Simulation summary

[DD-PBE0] an interstitial H2 molecule in amorphous InGaZnO4 (cooled at 3 K/ps), Fermi level at the conduction band minimum, against H2 gas (remark: a learned potential made the glass; not checked against measurements): site-to-site standard deviation of the formation energy E_f of undissociated H2 beside voids (charge 0) = 0.05 eV
[r²SCAN+rVV10] clean Ru(0001), band of the umbrella of CH3 bonded to three Ru (one mode per cell) at the reacting site before the step Me* + H* → CH4 (earlier: CH4 dissociates at a bond to H), 1.0 nm² cell (remark: not checked against measurements): IR intensity per cell from the dynamic dipole normal to the surface = 17 km/mol
[r²SCAN] InAl7N8 in Cm, P on N's site, an ordered alloy, on the 2a site with 4 Al neighbours at a mean 1.94 Å (remark: this charge state isn't settled): Bader charge of the P atom in charge state +6 = 2.03 e, Bader charge of the P atom in charge state +3 = -0.44 e, Bader charge of the P atom in charge state +2 = -1.06 e, Bader charge of the P atom in charge state +1 = -1.79 e, Bader charge of the P atom in charge state 0 = -2.34 e
[r²SCAN+rVV10] α-cristobalite SiO2(101) with 4.9 NH2 per nm², MoCl5 adsorbed, 1.63 nm² cell (remark: the slab has a lower form; the surface is metastable, as it has a lower form): adsorption-induced dipole moment per cell, positive if its positive end points away from the surface = -0.95 e Å, ΔZPE for adsorption = 0.06 eV, entropy change upon adsorption within the harmonic approximation, T = 250 °C, p = 1 bar = -196 J/(mol K)
[optB88-vdW//r²SCAN+rVV10] clean Mo(110), reaction [C6H17N2Si]* + Mo(MeCp)(CO)2(NO) → [C6H17N2Si]Mo(MeCp)(CO)(NO)* + CO (Mo(MeCp)(CO)2(NO) = dicarbonyl(methylcyclopentadienyl)(nitrosyl)molybdenum) at a full inhibitor layer of bis(dimethylamino)dimethylsilane (bound by SiMe2(NMe2)2 → SiC6H17N2* + ½ H2; 2.0 per nm²), 1.54 nm² cell (remark: not checked against measurements; the separated products may be too high): ΔE_rxn (separated reactants → separated products) = 0.90 eV
[rev-vdW-DF2 with HSE06 band edges] diamond cubic Si, substitutional Cu dopant, with the pure elements as reservoirs (remark: not checked against measurements): defect formation enthalpy with the Fermi energy at midgap = 2.13 eV, stable charge state q at midgap EF = -1 e
[DD-PBE0 on HSE06 geometries] β-Si3N4, As dopant on a Si site, charge 0, spin 1/2, about Cs symmetry, nucleus: Si with 4 N at 1.73 Å, 3.13 Å from the atom with the most spin (remark: this charge is never the stable one): net spin within the atom's Voronoi cell = 0.008 electrons
[rev-vdW-DF2] the reaction Ti(HCl)(NH)Cl3* → Ti(NH)Cl3* + HCl* on N/Ti-terminated TiN(100) (remark: this method missed its lab check; freeing the products takes more than this barrier; only an estimate, as no saddle converged; a reactant or product has no intact minimum): ETS − EIS, with the adsorbed reactant as initial state = 0.14 eV
[RPBE ΔSCF on r²SCAN+rVV10 geometries] clean NiSi(010) (Pnma setting, b the shortest axis), C atom (bonded to 3 H and N; one of 2 alike) of intact adsorbed SiMe3(NMe2), coverage 0.89 per nm² (remark: its lab check passed, but had no case like this; the thin slab distorts; the surface is metastable, as it has a lower form): C 1s binding energy (referenced to the Fermi level, calibrated to one measured line) = 285.89 eV
[GGA-PBEsol] Zr4Al3 in P6/mmm, interstitial N (remark: not checked against measurements): E_f − E_f,min for N sites, Zr-rich limit bounded by zero native defect formation energy = 0.00 eV, E_f − E_f,min for N sites, Al-rich limit bounded by zero native defect formation energy = 0.00 eV, E_f − E_f,min for N sites at mid-range chemical potentials = 0.00 eV
[r²SCAN+rVV10] Ti-doped polar orthorhombic Hf0.5Zr0.5O2 (Pca2₁) with Ti on 6.25% of cation sites, (001) film at +2% biaxial strain, one quasi-random Hf15Zr15Ti2O64 cell, uniform polarization reversal with oxygen crossing the cation planes, through Pbcm: volume per cation site at the transition state = 33.06 Å^3, calculated bandgap (at the transition state) = 3.16 eV
[GGA-PBEsol] SrTiO3 perovskite with 2 H_i and 1 V_Sr per 4 f.u., lowest arrangement found, stress-free, space group Cm, pseudocubic axes a ≤ b ≤ c (remark: the same calculation in r2SCAN+rVV10 missed its lab check; the cell is polar, so this may be a frozen ferroelectric's response; omits the quantum motion that keeps real SrTiO3 non-polar): wavenumber of the soft transverse optical phonon polarised along a = 112 cm^-1, soft TO mode frequency for E ∥ b = 90 cm^-1, soft TO mode frequency for E ∥ c = 69 cm^-1, Δε_soft/ε_ion along a = 0.17, soft-mode dielectric strength normalised to the sum over all polar phonons (E ∥ b) = 0.14, relative weight of the soft mode in the phonon part of the permittivity (E ∥ c) = 0.14